DFT results

alpha-gallium nitride, N(i)-Mn(Ga) complex, charge 0, spin 5/2, about C1 symmetry, nucleus: N with 1 N at 1.30 Å, 1 Ga at 1.85 Å and 1 Mn at 1.89 Å, part of the defect, 1.89 Å from the atom with the most spin / r2SCAN on HSE06 geometries (remark: a state with opposed spins is lower; not HSE06's ground state; in a test radical the isotropic part was over 25% off the all-electron value) / ¹⁴N Fermi contact hyperfine constant 7.46 MHz / axial part b of the ¹⁴N hyperfine interaction (A∥ = a_iso + 2b) 7.05 MHz
wurtzite aluminum nitride, Zr(Al)-Ge(Al) complex, charge -1, spin 1/2, about Cs symmetry, nucleus: N with 3 Al at 1.85 to 1.89 Å and 1 Zr at 2.14 Å, 2.14 Å from the atom with the most spin, mean of 2 alike / DD-PBE0 on HSE06 geometries / ¹⁴N Fermi contact hyperfine constant 0.29 MHz / axial part b of the ¹⁴N hyperfine interaction (A∥ = a_iso + 2b) 1.51 MHz / CQ(¹⁴N) -0.85 MHz / ∫(ρ↑ − ρ↓) dV over the atom's Voronoi cell 0.042 electrons